{"compound": "2H-AlN", "system": "Sc_Al–Vac_Al center, q = -3", "method": "DFT (r2SCAN)", "remark": "such values missed their lab check, which had only other elements", "Al 2p core-electron binding energy shift ΔCEBE referenced to defect-free bulk (initial-state model, mean of 2 atoms at a distance of 2.7 Å from the defect centre) [eV]": -1.67, "initial-state chemical shift of the aluminum 2p binding energy for one atom 3.4 Å from the centre of the defect, referenced to the perfect lattice [eV]": -1.69, "initial-state chemical shift of the aluminum 2p binding energy for one atom 3.5 Å from the centre of the defect, referenced to the perfect lattice [eV]": -1.21, "initial-state chemical shift of the aluminum 2p binding energy for one atom 3.7 Å from the centre of the defect, referenced to the perfect lattice [eV]": -1.02, "Al 2p core-electron binding energy shift ΔCEBE referenced to defect-free bulk (initial-state model, mean of 2 atoms at a distance of 4.0 Å from the defect centre) [eV]": -1.69, "Al 2p core-electron binding energy shift ΔCEBE referenced to defect-free bulk (initial-state model, mean of 2 atoms at a distance of 4.2 Å from the defect centre) [eV]": -1.61}